Within DFT (PBE), Ag substituting for Cu in Ni3Cu3Sn2 (P-6m2) (16.7% Ag) is found to have a density of states within about 0.4 eV of the Fermi level of 0.590 states/eV per atom.
Sb on the Se site (Sb(Se)) in hexagonal ZrSeTe (P-6m2) (sublattice concentration 1/8) was studied in r2SCAN+rVV10, where its density of states within about 0.4 eV of the Fermi level equals 0.333 states/eV per atom.
A neutral Sn vacancy defect (v(Sn)) in NiAs-type SnCu (P63/mmc) (32 atoms per supercell) was studied in DFT (PBE), where its density of states within about 0.4 eV of the Fermi level equals 0.320 states/eV per atom.
Within AM05, orthorhombic VWN2 (Pmm2) is found to have a density of states within about 0.4 eV of the Fermi level of 0.433 states/eV per atom.
P on the Si site (P(Si)) (next to 2 C) in monoclinic GeSi3C3Sn (Cm) (8.33% P doping) was studied in DFT-LDA, where its density of states within about 0.4 eV of the Fermi level equals 0.112 states/eV per atom.
Within DFT (PBE), orthorhombic MnFePdNi2Pt3 (Amm2) is found to have a density of states within about 0.4 eV of the Fermi level of 0.835 states/eV per atom, a spin polarisation near the Fermi level of -20.23 % and a largest spin moment on one atom of 3.698 μB.
A neutral Ru-on-Al antisite (Ru(Al)) in tetragonal LaRu2Al2B (P4/mmm) (24 atoms per supercell) was studied in optB88-vdW, where its density of states within about 0.4 eV of the Fermi level equals 0.533 states/eV per atom.
A neutral Hf vacancy defect (v(Hf)) in trigonal HfTi2N3 (P-3m1) (24 atoms per supercell) was studied in DFT (PBE), where its density of states within about 0.4 eV of the Fermi level equals 0.344 states/eV per atom.
Within optB88-vdW, Ga on the Sn site (Ga(Sn)) in rhombohedral CdSnAs2 (R-3m) (sublattice concentration 1/7) is found to have a density of states within about 0.4 eV of the Fermi level of 0.518 states/eV per atom.
A two-dimensional structure of PdTa2Te2SSe3 was studied in DFT (PBEsol), where its density of states within about 0.4 eV of the Fermi level equals 0.215 states/eV per atom.
hexagonal WSiC2 (P63mc) was studied in SCAN, where its density of states within about 0.4 eV of the Fermi level equals 0.419 states/eV per atom.
Within DFT (PBEsol), rhombohedral ordered Si0.5Ge0.125Sn0.375 (R3m) is found to have a density of states within about 0.4 eV of the Fermi level of 0.058 states/eV per atom.